{"formula": "Ta5VC3", "sg": "P3m1", "case": "neutral V vacancy, 36-atom cell", "xc": "HSE06", "electronic density of states near the Fermi level (within about 0.4 eV) [states/eV per atom]": 0.245}